BaScSi (100) (space group P4/nmm, #129), 9.5 Å film
functional: DFT-LDA
density of states within about 0.2 eV of the Fermi level: 1.202 states/eV per atom

Fe2CoPt3 (110) (space group P2/m, #10), 9.2 Å film
functional: DFT (PBEsol)
density of states within about 0.2 eV of the Fermi level: 1.012 states/eV per atom
spin polarisation near the Fermi level: -55.33 %
largest spin moment on one atom: 3.117 μB

CoCuSn4 (11-20) (space group R-3m, #166), 6.6 Å film
functional: DFT (PBEsol)
density of states within about 0.2 eV of the Fermi level: 0.774 states/eV per atom

MgRh2Ni (100) (space group I-4m2, #119), 5.6 Å film
functional: r2SCAN meta-GGA
remark: doubtful
density of states within about 0.2 eV of the Fermi level: 1.298 states/eV per atom

Mg2Y6C (001) (space group C2/m, #12), 22.7 Å film
functional: DFT (PBEsol)
density of states within about 0.2 eV of the Fermi level: 1.299 states/eV per atom

CrPt5 (010) (space group Cmmm, #65), 5.8 Å film
functional: HISS
density of states within about 0.2 eV of the Fermi level: 0.380 states/eV per atom
spin polarisation near the Fermi level: 14.12 %
largest spin moment on one atom: 3.478 μB

Ta2Ni3Zn (10-10) (space group P6_3/mmc, #194), 8.4 Å film
functional: AM05
density of states within about 0.2 eV of the Fermi level: 1.143 states/eV per atom

TiPd7Cu4 (10-10) (space group P-3m1, #164), 11.1 Å film
functional: DFT (PBEsol)
remark: doubtful: the cell's symmetry or starting geometry may have kept it from a lower structure
density of states within about 0.2 eV of the Fermi level: 0.551 states/eV per atom

NdCoSi3 (100) (space group I4mm, #107), 8.1 Å film
functional: DFT (PBEsol)
density of states within about 0.2 eV of the Fermi level: 1.304 states/eV per atom
spin polarisation near the Fermi level: 59.53 %
largest spin moment on one atom: 3.220 μB

MgTi2Mo (110) (space group P4/mmm, #123), 11.4 Å film
functional: DFT (PBEsol)
density of states within about 0.2 eV of the Fermi level: 1.229 states/eV per atom

Ta3V2C5 (100) (space group C2/m, #12), 13.3 Å film
functional: DFT (PBEsol)
density of states within about 0.2 eV of the Fermi level: 0.394 states/eV per atom

LaPd6Te2 (100) (space group I4mm, #107), 6.2 Å film
functional: BEEF-vdW
density of states within about 0.2 eV of the Fermi level: 0.565 states/eV per atom

TiNiCuAl (110) (space group F-43m, #216), 8.3 Å film
functional: r²SCAN+rVV10
density of states within about 0.2 eV of the Fermi level: 0.612 states/eV per atom

Rh5Cu (010) (space group C2/m, #12), 3.8 Å film
functional: r²SCAN+D3(BJ)-ATM
density of states within about 0.2 eV of the Fermi level: 1.898 states/eV per atom

IrPdSi2 (space group Pmc21), (010) surface, 18.2 Å film
functional: HSE06 hybrid DFT
density of states within about 0.2 eV of the Fermi level: 0.156 states/eV per atom

Ir3Si, (101) film, about 11 Å thick
functional: optB88-vdW
density of states within about 0.2 eV of the Fermi level: 0.776 states/eV per atom

Cu3Si, (0001)-oriented slab, about 8 Å thick, with Ag for the outermost Cu
functional: BLYP
remark: doubtful
density of states within about 0.2 eV of the Fermi level: 0.383 states/eV per atom

Rh2AgGa2 (space group P4/mbm), (100) surface, 7.1 Å film
functional: HSEsol
density of states within about 0.2 eV of the Fermi level: 0.366 states/eV per atom

LaPd2Sn2 (010) (space group C2/m, #12), 6.8 Å film
functional: r²SCAN+SOC
density of states within about 0.2 eV of the Fermi level: 0.649 states/eV per atom

TiV4Pt5 (space group P4/mmm, #123)
functional: DFT (PBEsol)
density of states within about 0.2 eV of the Fermi level: 0.748 states/eV per atom

MgTiZn2 (110) (space group Fm-3m, #225), 8.9 Å film
functional: r2SCAN meta-GGA
remark: doubtful
density of states within about 0.2 eV of the Fermi level: 0.706 states/eV per atom

NiAgZn4 (100) (space group C2/m, #12), 12.9 Å film
functional: DFT (PBEsol)
density of states within about 0.2 eV of the Fermi level: 0.312 states/eV per atom

WIr2Al (110) (space group P4/mmm, #123), 4.0 Å film
functional: r2SCAN meta-GGA
density of states within about 0.2 eV of the Fermi level: 0.779 states/eV per atom

Zr2V3Ru (10-10) (space group P6_3/mmc, #194), 4.5 Å film
functional: HSE06 hybrid DFT
density of states within about 0.2 eV of the Fermi level: 0.777 states/eV per atom

TaWCo4 (space group P-3m1), (10-10) surface, 12.1 Å film
functional: AM05
density of states within about 0.2 eV of the Fermi level: 1.407 states/eV per atom

Zr6N5 (space group C2/m), (110) surface, 4.6 Å film
functional: HISS
density of states within about 0.2 eV of the Fermi level: 0.482 states/eV per atom

Ti2As (001) (space group I4/mmm, #139), 14.1 Å film
functional: DFT (PBEsol)
density of states within about 0.2 eV of the Fermi level: 1.038 states/eV per atom

AuAsTe (100) (space group C2/m, #12), 11.5 Å film
functional: r2SCAN meta-GGA
density of states within about 0.2 eV of the Fermi level: 0.137 states/eV per atom

BaGa3Al (100) (space group I4mm, #107), 13.6 Å film
functional: r2SCAN meta-GGA
remark: doubtful
density of states within about 0.2 eV of the Fermi level: 0.428 states/eV per atom

Ti3Mo5 (010) (space group C2/m, #12), 9.0 Å film
functional: HSE06 hybrid DFT
density of states within about 0.2 eV of the Fermi level: 0.725 states/eV per atom

Mg2Sn5 (space group P4/mbm), (100) surface, 5.2 Å film
functional: r2SCAN meta-GGA
remark: doubtful
density of states within about 0.2 eV of the Fermi level: 0.488 states/eV per atom

HfTa5W6 (001) (space group Immm, #71), 6.8 Å film
functional: r²SCAN+SOC
density of states within about 0.2 eV of the Fermi level: 1.016 states/eV per atom